First-principles data

Calculations on a Cs3BiS4(021) slab (Pnma) with r²SCAN yield a specific surface energy of 0.15 J/m².
Calculations on Ta2VO3(AsO4)3 (P-1) with r2SCAN+D4 yield a ΔEf of -2.13 eV/atom.
With HSE06+D3, we obtain for In4AsP3 (P-43m) a ΔEf of -0.29 eV/atom.
With r2SCAN+rVV10, we obtain for (S12)(CO2) (R-3m) a volume of 24.7 A^3/atom.